Q: What does r2SCAN+rVV10 give for Ir_3/InP(110) (clean surface) (lowest-energy configuration found, surface reaction allowed) (remark: an atom lies within the surface; it reacts with the surface, and a lower structure may well be missing)?
A: The Q_Bader of the cluster is -1.33 e and the m_s of the cluster (Hirshfeld, net) is 0.4 μB.